DFT results

optB86b-vdW predicts that a stack of α-In2Se3 (fourfold side up), α-In2Se3 (fourfold side down) and α-In2Se3 (fourfold side down) (bottom to top) in AcBbA CaAbC BcCaB stacking (site order: bottom to top, uppercase = anion) (remark: not checked against measurements; rough, as the gap is nearly or fully closed) has a change in average atomic-site electrostatic potential from layer 1 to layer 2 (numbered from the bottom up) of 176.0 mV and a change in average atomic-site electrostatic potential from layer 2 to layer 3 (numbered from the bottom up) of -778.4 mV.
rev-vdW-DF2 with spin-orbit coupling gives a 5-layer stack of InSe in AbbA BccB AbbA BccB CaaC stacking (site order: bottom to top, uppercase = anion) (remark: not checked against measurements) a change in average atomic-site electrostatic potential from layer 1 to layer 2 (numbered from the bottom up) of 11.7 mV, a change in average atomic-site electrostatic potential from layer 2 to layer 3 (numbered from the bottom up) of 16.6 mV, a change in average atomic-site electrostatic potential from layer 3 to layer 4 (numbered from the bottom up) of -11.3 mV and a change in average atomic-site electrostatic potential from layer 4 to layer 5 (numbered from the bottom up) of -30.1 mV.
HSE06 on r²SCAN+rVV10 geometries gives a 6-layer stack of BN in Ab Bc Ca Bc Ab Bc stacking (site order: bottom to top, uppercase = anion) (remark: not checked against measurements) a change in average atomic-site electrostatic potential from layer 1 to layer 2 (numbered from the bottom up) of 134.6 mV, a change in average atomic-site electrostatic potential from layer 2 to layer 3 (numbered from the bottom up) of 115.7 mV, a change in average atomic-site electrostatic potential from layer 3 to layer 4 (numbered from the bottom up) of -115.0 mV, a change in average atomic-site electrostatic potential from layer 4 to layer 5 (numbered from the bottom up) of -116.8 mV and a change in average atomic-site electrostatic potential from layer 5 to layer 6 (numbered from the bottom up) of 87.6 mV.
r²SCAN+rVV10 gives WSe2, 6 layers, stacked AbA BcB CaC BcB CaC BcB (site order: bottom to top, uppercase = anion) (remark: not checked against measurements) a change in average atomic-site electrostatic potential from layer 1 to layer 2 (numbered from the bottom up) of -40.1 mV, an areal density of electrons transferred upward from layer 1 to layer 2 of 1.34 ×10¹² cm⁻², a change in average atomic-site electrostatic potential from layer 2 to layer 3 (numbered from the bottom up) of -47.5 mV, an areal density of electrons transferred upward from layer 2 to layer 3 of 1.47 ×10¹² cm⁻², a change in average atomic-site electrostatic potential from layer 3 to layer 4 (numbered from the bottom up) of 46.8 mV and an areal density of electrons transferred upward from layer 3 to layer 4 of -1.50 ×10¹² cm⁻².
HSE06 on r²SCAN+rVV10 geometries gives 4L GaS (AbbA/BccB/CbbC/BccB) (site order: bottom to top, uppercase = anion) (remark: not checked against measurements) a change in average atomic-site electrostatic potential from layer 1 to layer 2 (numbered from the bottom up) of 0.3 mV, a change in average atomic-site electrostatic potential from layer 2 to layer 3 (numbered from the bottom up) of 0.1 mV and a change in average atomic-site electrostatic potential from layer 3 to layer 4 (numbered from the bottom up) of -7.4 mV.
r²SCAN+rVV10 gives a 6-layer stack of WS2 in AbA CaC BcB CaC AbA BcB stacking (sites lettered from the bottom, anions in capitals) (remark: not checked against measurements) a change in average atomic-site electrostatic potential from layer 1 to layer 2 (numbered from the bottom up) of 60.5 mV, an areal density of electrons transferred upward from layer 1 to layer 2 of -1.69 ×10¹² cm⁻², a change in average atomic-site electrostatic potential from layer 2 to layer 3 (numbered from the bottom up) of 55.1 mV, an areal density of electrons transferred upward from layer 2 to layer 3 of -1.71 ×10¹² cm⁻², a change in average atomic-site electrostatic potential from layer 3 to layer 4 (numbered from the bottom up) of -54.9 mV and an areal density of electrons transferred upward from layer 3 to layer 4 of 1.72 ×10¹² cm⁻².
rev-vdW-DF2 with spin-orbit coupling predicts that 5-layer MoSe2 in AbA BcB CaC BcB CaC stacking (site order: bottom to top, uppercase = anion) (remark: not checked against measurements) has a change in average atomic-site electrostatic potential from layer 1 to layer 2 (numbered from the bottom up) of -43.6 mV, a change in average atomic-site electrostatic potential from layer 2 to layer 3 (numbered from the bottom up) of -52.0 mV, a change in average atomic-site electrostatic potential from layer 3 to layer 4 (numbered from the bottom up) of 49.7 mV and a change in average atomic-site electrostatic potential from layer 4 to layer 5 (numbered from the bottom up) of -61.0 mV.